Computed values

crystal; system; method; remark; result
aminated m-HfO2(001) (3.8 μ-NH2 and 3.8 μ-OH per nm²); bis(ethylcyclopentadienyl)ruthenium adsorbed, 1.06 nm² surface unit cell; r2SCAN+rVV10; "crowded by its periodic images; the slab has a lower form"; "change in the surface-normal dipole moment per cell on adsorption, positive if its positive end is on the vacuum side 0.03 e Å; ZPE correction to E_ads 0.02 eV; entropy change on adsorption (harmonic approximation, 250 °C, 1 bar) -191 J/(mol K)"
bare TiN(100); "reaction CCTBA → Co2(CO)5(C6H10)* + CO* (CCTBA = dicobalt hexacarbonyl tert-butylacetylene) at a full inhibitor layer of aniline (bound by aniline → C6H6N* + ½ H2; 4.5 per nm²), 1.78 nm² cell"; rev-vdW-DF2//r2SCAN+rVV10; "not checked against measurements; from a constrained structure, not a true saddle"; "apparent activation energy relative to the separated reactants 4.90 eV; Ea from the adsorbed state 5.44 eV; inhibitor-induced shift in transition-state energy (inhibited minus uninhibited surface, each at its best site) 6.29 eV"